DFT results

1. monoclinic Sc4SbS2 (space group P21/m), Se-for-S substitution (Se_S), 1 in 8: GAM (remark: doubtful: it includes the strain energy of another functional's geometry) substitution energy 0.87 eV
2. orthorhombic CaAgBi (space group Cmc21), Mg-for-Ag substitution (Mg_Ag), 1 in 8: LDA (remark: doubtful: it includes the strain energy of another functional's geometry) substitution energy 0.34 eV